Simulation summary

At the r²SCAN level, a neutral Al-on-Ag antisite (site 1 of 3) in Au2Ag5Al in Pbam (32-atom cell, from the pure elements) shows a defect formation energy of -0.15 eV.

According to BEEF-vdW, a neutral Ag vacancy (next to 8 Ag and 4 Pd) in triclinic Pd-Ag compound Pd2Ag5 in #2 (in the silver-rich limit, using a cell of 28 atoms) (remark: doubtful: it includes the strain energy of another functional's geometry) has a defect formation energy of 0.74 eV.

According to HSE06, a neutral Ge-on-Se antisite (site 1 of 4) in monoclinic LaKGeSe4 in #4 (28-atom cell, μi = μi(pure element)) (remark: doubtful: it includes the strain energy of another functional's geometry) has a defect formation energy of 3.35 eV.

At the PBEsol level, a neutral Al-on-Ga antisite (site 3 of 4) in tetragonal Ca-Ga-Al compound Ca2Ga5Al3 in #115 (30-atom cell, μi = μi(pure element)) shows a defect formation energy of 0.16 eV.

At the r²SCAN level, a neutral native O interstitial in orthorhombic hafnium germanate in #18 (24-atom cell, μi = μi(pure element)) shows a defect formation energy of 2.20 eV.

According to HSE06, a neutral Cu vacancy (site 2 of 2) in orthorhombic barium copper oxide Ba2Cu3O5 in #65 (50-atom cell, μi = μi(pure element)) (remark: doubtful: it includes the strain energy of another functional's geometry) has a defect formation energy of 0.92 eV.

According to MACE-MPA-0 (machine-learned potential), a neutral Sc-on-Se antisite (next to 4 Sc and 2 Y) in tetragonal yttrium scandium selenide YScSe2 in #123 (32-atom cell, μi = μi(pure element)) has a defect formation energy of 4.86 eV.

According to r2SCAN+D3(BJ), a neutral H interstitial in SnPtSSe3 in P3m1 (24-atom cell, from the pure elements) has a defect formation energy of 0.59 eV.